First-principles data

an O vacancy near the interface of monoclinic HfO2(001) on amorphous SiO2, 6.2 Å into the amorphous SiO2 from interface 1 by HISS (remark: one site in one model; includes a wider rearrangement of the stack; the same calculation in HSE06 missed its lab check) → transition level above valence band of monoclinic HfO2 (+2/0) 4.34 eV